Calculated properties

Q: What does r2SCAN give for a neutral Cu-on-Mn antisite defect in CuMn2Ge (space group P4/mmm) (32-atom simulation cell)?
A: The DOS within ~0.4 eV of E_F is 0.618 states/eV per atom, the spin polarisation in the vicinity of the Fermi level is -29.13 %, the net magnetic moment of the simulation cell (spin only) is 50.17 μB and the maximum spin magnetic moment on a single atom is 3.677 μB.

Q: What does r2SCAN give for Sn4Ge6S2Te7Se (space group Pm) (remark: doubtful: it includes the strain energy of another functional's geometry)?
A: The ΔH_mix relative to Sn2Ge3SSe4 (R3m) and Sn2Ge3STe4 (R3m) is 9.726 meV per atom.

Q: What does PBEsol give for a film with its surfaces parallel to the (10-10) planes of Fe2Ge (thickness ~11 Å, Ni replacing the outermost Fe atoms)?
A: The DOS within ~0.2 eV of E_F is 0.826 states/eV per atom, the spin polarisation in the vicinity of the Fermi level is -56.88 % and the maximum spin magnetic moment on a single atom is 2.522 μB.

Q: What does r2SCAN give for Cu3K2CsSb2 (space group R-3m)?
A: The unit cell dimension a is 6.130 Å and the c is 22.12 Å.